Calculated properties

bare RuAl(110), surface Al atom (bonded to 6 Ru and 2 Al, and to O of the adsorbate; level with the adsorbate-free surface's top heavy atom; one of 3 alike) beside reacted O3 (split into 3 × O (on Al and Ru)), coverage 1.00 per nm² by r2SCAN on r2SCAN+rVV10 geometries (remark: other products may be lower) → net Bader charge of the aluminum atom in the ground state 2.01 e, QTAIM charge of Al in the presence of the core hole, including the hole's charge 0.96 e, spread of initial-state Al 2p3/2 binding-energy shifts over like sites (maximum minus minimum) 0.08 eV